We ran r²SCAN+rVV10 on Fm-3m Au(111) on R-3m Al4C3(0001) (remark: this method failed a lab check: work of separation) and found that its work of separation is 1.09 J/m².
When Pm-3n Nb3Ge (111) grown on Fm-3m Rh (111) is calculated with r²SCAN+rVV10, the work of separation is 4.68 J/m², the minimum atom–atom distance between film and substrate is 2.47 Å and the contact potential V_c is -1.56 eV.
When monolayer In2Se3-oct stacked on monolayer MoTe2 is calculated with HSE06 with r²SCAN's spin-orbit shift (remark: unreliable, as it has next to no gap), the calculated energy gap of MoTe2 is 1.37 eV and the calculated energy gap of In2Se3-oct is 1.50 eV.
We ran r²SCAN+rVV10 with HSE06 band edges on P42/m PdS(101) on Pm-3m SrTiO3(110), fit 2 and found that its valence band discontinuity ΔE_v (positive if higher in PdS) is 2.12 eV and its conduction band discontinuity ΔE_c (positive if higher in PdS) is -0.333 eV.
When Cr(110) on La2O3(0001) (A-type sesquioxide structure) is calculated with r²SCAN+rVV10 (remark: this method failed a lab check: a work of adhesion's change between two substrates), the work of separation is 1.70 J/m², the work of adhesion (lesser of the work of separation and twice the metal surface energy) is 1.70 J/m² and the Young–Dupré contact angle is 117 degrees.
When I4/mmm In (101) grown on P21/c MoO2 (010) is calculated with r²SCAN+rVV10, the work of separation is 0.904 J/m², the minimum atom–atom distance between film and substrate is 2.22 Å and the contact potential V_c is -2.14 eV.
We ran r²SCAN+rVV10 on Pm-3m MgAu (110) grown on C2/m NbTe2 (20-1) and found that its work of separation is 0.836 J/m², its minimum atom–atom distance between film and substrate is 2.87 Å and its contact potential V_c is -0.871 eV.
When I4/mcm Ta5Si3 (110) grown on Fm-3m InTe (110) is calculated with r²SCAN+rVV10, the work of separation is 2.36 J/m², the minimum atom–atom distance between film and substrate is 2.68 Å and the contact potential V_c is -0.272 eV.
We ran r²SCAN+rVV10 on 4H SiC (10-10) grown on Pna21 ZnSiN2 (100), lattice match 2 and found that its work of separation is 2.94 J/m², its minimum atom–atom distance between film and substrate is 1.63 Å and its dipole potential step across the interface is -0.590 eV.
When the junction between Zn0.375Cd0.625Se and CdSe on CdSe(001) is calculated with HSE06 with spin–orbit coupling, the conduction band discontinuity ΔE_c (positive if higher in CdSe) is -0.186 eV, the valence band discontinuity ΔE_v (positive if higher in Zn0.375Cd0.625Se) is 0.0930 eV, the calculated energy gap of Zn0.375Cd0.625Se is 1.48 eV and the calculated energy gap of CdSe is 1.39 eV.
When Mn3W on amorphous Al2O3 is calculated with r²SCAN with HSE06 band edges (remark: a learned potential made the glass; doubtful), the Φ_Bp is 4.19 eV.
We ran r²SCAN with hybrid band edges on the GaN–amorphous Al0.9B0.1O0.6N0.6 interface (remark: a learned potential made the glass) and found that its valence band offset (VBO, barrier for holes) is 0.0390 eV.
When Ta3Ti/amorphous HfO2 is calculated with r2SCAN (remark: a learned potential made the glass; this method failed a lab check: effective work function on HfO₂), the EWF is 3.70 eV.
We ran r²SCAN+rVV10 on Pm-3m MgAg(100) on F-43m BN(110) and found that its minimum atom–atom distance between film and substrate is 2.15 Å and its dipole potential step across the interface is -0.795 eV.
When Fm-3m KCl(100) on I-42d AgAlTe2(110) is calculated with r²SCAN+rVV10 with HSE06 band edges, the valence band discontinuity ΔE_v (positive if higher in KCl) is -2.70 eV and the conduction band discontinuity ΔE_c (positive if higher in KCl) is 1.93 eV.
When CoIr/amorphous ZrO2 is calculated with r²SCAN with HSE06 band edges (remark: a learned potential made the glass; doubtful), the Φ_Bp is 3.20 eV.